Computed values

* L12 AlCu3, (111) surface plane, thickness t = 8.5 Å: PBEsol (remark: doubtful) DOS within ~0.2 eV of EF 0.387 states/eV per atom